WC gives Al2GaAs3 [P3m1, trigonal] a hole mass (harmonic mean over directions) of 0.151 m_e.

PBEsol predicts that TiCuRbN2 [P-4m2, tetragonal] has a hole mass (harmonic mean over directions) of 1.409 m_e.

PBE gives ordered Sc0.25Ga0.375Al0.375N [Pm, monoclinic] a hole mass (harmonic mean over directions) of 0.673 m_e.

PBE gives ordered Ge0.3Si0.7 [Imm2, orthorhombic] (biaxially strained by +1.5% in the (001) plane) a hole mass (harmonic mean over directions) of 0.159 m_e, an energy relative to the unstrained cell of 4.452 meV/atom and a mean in-plane stress, positive in tension of 2.181 GPa.

r2SCAN+D3(BJ) predicts that ordered GaTe0.5Se0.5 [P-6m2, hexagonal] has a hole mass (harmonic mean over directions) of 0.173 m_e.

GLLB-SC predicts that ordered GeS0.125Se0.875 [Cm, monoclinic] (uniaxially strained by -2.25% along [010], zero transverse strain) (remark: doubtful) has a hole mass (harmonic mean over directions) of 0.404 m_e.

PBEsol predicts that ordered BaHf0.75Zr0.25S3 [P-1, triclinic] (uniaxially strained by -3% along [001], zero transverse strain) has a hole mass (harmonic mean over directions) of 0.335 m_e, an energy relative to the unstrained cell of 11.24 meV/atom and a uniaxial stress, positive in tension of -5.086 GPa.

WC predicts that zirconium oxysulfide [F-43m, cubic] has a hole mass (harmonic mean over directions) of 0.570 m_e.

LDA gives TaYBa2F12 [C222, orthorhombic] (remark: doubtful) a hole mass (harmonic mean over directions) of 4.913 m_e.

r2SCAN predicts that a two-dimensional crystal of MoSeTe (in-plane ε_xx = ε_yy = +1.2%) has a hole mass (harmonic mean over directions) of 0.584 m_e, an energy relative to the unstrained cell of 3.388 meV/atom and a mean in-plane stress, positive in tension of 1.410 N/m.

PBEsol gives ordered ZnSe0.75Te0.25 [P3m1, trigonal] a hole mass (harmonic mean over directions) of 0.246 m_e.

PBE predicts that GeSn2N4 [I-42d, tetragonal] (remark: doubtful) has a hole mass (harmonic mean over directions) of 1.609 m_e.